C on Se's site beside a vacancy of Se in the same plane in free-standing monolayer 2H-MoSe2 by rev-vdW-DF2 (remark: not checked against measurements) -> binding energy (positive if they attract) (between neutral defects) -0.02 eV